cubic quadruple perovskite CaMn₇O₁₂; r2SCAN+U; rms displacement along one axis at 298 K (Ca) 0.094 Å; rms displacement along one axis at 298 K (Mn) 0.070 Å; rms displacement along one axis at 298 K (O) 0.083 Å
Li₆Sr₃Ta₂O₁₁ (space group Pmma, #51); r2SCAN; rms displacement along one axis at 298 K (Li) 0.113 Å; rms displacement along one axis at 298 K (Sr) 0.076 Å; rms displacement along one axis at 298 K (Ta) 0.061 Å; rms displacement along one axis at 298 K (O) 0.085 Å
RbGdO₂ (space group R3̄m, #166); r2SCAN; rms displacement along one axis at 298 K (Rb) 0.110 Å; rms displacement along one axis at 298 K (Gd) 0.070 Å; rms displacement along one axis at 298 K (O) 0.085 Å
KNaThF6 (space group P-3); r2SCAN; rms displacement along one axis at 298 K (K) 0.123 Å; rms displacement along one axis at 298 K (Na) 0.141 Å; rms displacement along one axis at 298 K (Th) 0.083 Å; rms displacement along one axis at 298 K (F) 0.119 Å
KTeOF₃ (space group P4₂/n, #86); r2SCAN; rms displacement along one axis at 298 K (K) 0.168 Å; rms displacement along one axis at 298 K (Te) 0.119 Å; rms displacement along one axis at 298 K (O) 0.137 Å; rms displacement along one axis at 298 K (F) 0.175 Å
NaSi₂N₃ (space group Cmc2₁, #36); r2SCAN; rms displacement along one axis at 298 K (Na) 0.091 Å; rms displacement along one axis at 298 K (Si) 0.051 Å; rms displacement along one axis at 298 K (N) 0.064 Å
LiTmSiO4 (space group Pnma); r2SCAN; rms displacement along one axis at 298 K (Li) 0.158 Å; rms displacement along one axis at 298 K (Tm) 0.068 Å; rms displacement along one axis at 298 K (Si) 0.068 Å; rms displacement along one axis at 298 K (O) 0.087 Å
Er2Mg2Ru (space group I4/mmm); r2SCAN; rms displacement along one axis at 298 K (Er) 0.089 Å; rms displacement along one axis at 298 K (Mg) 0.118 Å; rms displacement along one axis at 298 K (Ru) 0.083 Å
Y₄RhAl (space group F4̄3m, #216); r2SCAN; rms displacement along one axis at 298 K (Y) 0.096 Å; rms displacement along one axis at 298 K (Rh) 0.099 Å; rms displacement along one axis at 298 K (Al) 0.101 Å
Ga₂SiTe (space group I4̄2d, #122); r2SCAN+rVV10; rms displacement along one axis at 298 K (Ga) 0.105 Å; rms displacement along one axis at 298 K (Si) 0.096 Å; rms displacement along one axis at 298 K (Te) 0.094 Å
NiIrTeO₆ (space group P3̄1c, #163); r2SCAN+U; rms displacement along one axis at 298 K (Ni) 0.071 Å; rms displacement along one axis at 298 K (Ir) 0.056 Å; rms displacement along one axis at 298 K (Te) 0.059 Å; rms displacement along one axis at 298 K (O) 0.074 Å
MgNiF₆ (space group R3̄, #148); r2SCAN+U; rms displacement along one axis at 298 K (Mg) 0.087 Å; rms displacement along one axis at 298 K (Ni) 0.073 Å; rms displacement along one axis at 298 K (F) 0.103 Å
BaMg₂Al₂N₄ (space group Cm, #8); r2SCAN; rms displacement along one axis at 298 K (Ba) 0.075 Å; rms displacement along one axis at 298 K (Mg) 0.072 Å; rms displacement along one axis at 298 K (Al) 0.060 Å; rms displacement along one axis at 298 K (N) 0.068 Å
zircon-type holmium vanadate; r2SCAN; rms displacement along one axis at 298 K (Ho) 0.067 Å; rms displacement along one axis at 298 K (V) 0.065 Å; rms displacement along one axis at 298 K (O) 0.094 Å
Cs2LuF5 (space group C2/m); r2SCAN; rms displacement along one axis at 298 K (Cs) 0.139 Å; rms displacement along one axis at 298 K (Lu) 0.103 Å; rms displacement along one axis at 298 K (F) 0.161 Å
CrIr₃ (space group Pm3̄m, #221); r2SCAN; rms displacement along one axis at 298 K (Cr) 0.056 Å; rms displacement along one axis at 298 K (Ir) 0.047 Å
InF2 (space group C2/m); r2SCAN; rms displacement along one axis at 298 K (In) 0.119 Å; rms displacement along one axis at 298 K (F) 0.128 Å
ordered Cs₀.₅K₀.₅YbP (space group P4mm, #99); r2SCAN+rVV10; rms displacement along one axis at 298 K (Cs) 0.169 Å; rms displacement along one axis at 298 K (K) 0.219 Å; rms displacement along one axis at 298 K (Yb) 0.120 Å; rms displacement along one axis at 298 K (P) 0.124 Å
HfGeTe (space group P4/nmm, #129); r2SCAN+rVV10; rms displacement along one axis at 298 K (Hf) 0.065 Å; rms displacement along one axis at 298 K (Ge) 0.074 Å; rms displacement along one axis at 298 K (Te) 0.068 Å
neodymium orthoniobate (space group C2/c, #15); r2SCAN; rms displacement along one axis at 298 K (Nd) 0.068 Å; rms displacement along one axis at 298 K (Nb) 0.069 Å; rms displacement along one axis at 298 K (O) 0.090 Å
TbAl (space group Pbcm, #57); r2SCAN; rms displacement along one axis at 298 K (Tb) 0.088 Å; rms displacement along one axis at 298 K (Al) 0.088 Å
double half-Heusler Ti₂Ni₂InSb; r2SCAN; rms displacement along one axis at 298 K (Ti) 0.069 Å; rms displacement along one axis at 298 K (Ni) 0.068 Å; rms displacement along one axis at 298 K (In) 0.069 Å; rms displacement along one axis at 298 K (Sb) 0.065 Å
ZnGa2SiAs4 (space group I-42m); r2SCAN; rms displacement along one axis at 298 K (Zn) 0.101 Å; rms displacement along one axis at 298 K (Ga) 0.091 Å; rms displacement along one axis at 298 K (Si) 0.082 Å; rms displacement along one axis at 298 K (As) 0.083 Å
molybdenum; r2SCAN; rms displacement along one axis at 298 K (Mo) 0.053 Å